Simulation summary

## Na2Cu2ZrS4 (0 1 0) (No. 12), film thickness 3.7 Å
HSE06 results
surface energy σ: 0.3 J m-2

## Se (No. 19), neutral V_Se defect (site 2 of 4), 32-atom simulation cell, with respect to the elemental phases
HSE06+D3(BJ) results
remark: doubtful: it includes the strain energy of another functional's geometry
E_f: 0.3 eV